Calculated properties

Task: estimate the r2SCAN+rVV10 result for C₁₀H₂₄ClGaN₂O₂ (space group P1̄, #2).
Answer: average partial charge on nitrogen by Bader partitioning -1.13 e, average partial charge on hydrogen by Bader partitioning 0.03 e, average partial charge on gallium by Bader partitioning 1.82 e, average partial charge on carbon by Bader partitioning 0.29 e, average partial charge on oxygen by Bader partitioning -1.21 e and average partial charge on chlorine by Bader partitioning -0.66 e

Task: estimate the hybrid DFT (HSE06) result for Ta₃Cu₂S₆ (space group Cmc2₁, #36).
Answer: theoretical fundamental gap including spin–orbit effects 0.00 eV